Compound; Space group; Functional; Result
TlAl₃Te₅ (thallium aluminum telluride); P2₁3, no. 198; hybrid DFT (HSE06); calculated least direct gap 1.56 eV
Pb2HfTiO6; R3m; hybrid DFT (HSE06); "calculated least direct gap 3.95 eV; calculated band gap with spin-orbit coupling 3.68 eV; density 9.19 g/cm³; energy above competing phases 39 meV/atom"